Calculated properties

Within PBEsol, the band of the O-H stretch of weakly hydrogen-bonded OH bonded to Si (one mode per cell) at the reacting site after the step O-H* + HfCl4 → O-HfCl3* + HCl on α-cristobalite SiO2(101) with 2.4 trimethylsilyl-capped oxygen atoms and 2.4 OH groups per nm² (1.6 nm² surface cell) (remark: not checked against measurements; one of several forms of this termination; the product may have lower forms; rough, from few k-points) is found to have an in-plane infrared intensity I_x + I_y per cell of 230 km/mol. Within r2SCAN+rVV10, the band of the Si-B stretch of BH2 bonded to Si (one mode per cell) at the reacting site after the step BH3(g) → BH2* + H* (at the two atoms of one dimer (bare Si and bare Si)) on pristine Si(001)(2×1) (2.4 nm² surface cell) (remark: not checked against measurements; the product may have lower forms) is found to have an infrared intensity per cell for polarization perpendicular to the surface of 1.2 km/mol. The band of the antisymmetric Al-O stretch of O bonded to three Al and Mo (2 modes per cell) at the reacting site after the step MoCl5 → MoCl4* + Cl* on bare α-Al2O3(0001) (1.4 nm² cell) was studied in r2SCAN+rVV10 (remark: not checked against measurements; the product may have lower forms; less sure, as it couples to atoms that were held), where its infrared intensity per cell for polarization perpendicular to the surface equals 38 km/mol. Within rev-vdW-DF2, the band of the free N-H stretch of weakly hydrogen-bonded NH2 bonded to Si (one mode per cell) at the reacting site before the step N-HfCl2(NH2)* + NH3 → N-HfCl(NH2)2* + HCl (earlier: HfCl4 binds at N-H and loses Cl as HCl, then NH3 replaces the grafted group's Cl with NH2, releasing HCl) on β-Si3N4(0001) surface terminated with 6.0 NH2 and 6.0 NH per nm² (1.5 nm² surface cell) (remark: not checked against measurements) is found to have an infrared intensity per cell for polarization perpendicular to the surface of 0.9 km/mol. The band of the twist of CH2 bonded to C and three Mo (mixed with the antisymmetric deformation of CH3 bonded to C; rock of CH3 bonded to C; one mode per cell) at the reacting site before the step Et* → CH2=CH2* + H* (earlier: Et is adsorbed alone) on clean Mo(110) surface (1.1 nm² surface cell) was studied in rev-vdW-DF2 (remark: not checked against measurements), where its infrared intensity per cell for polarization perpendicular to the surface equals 0.0 km/mol.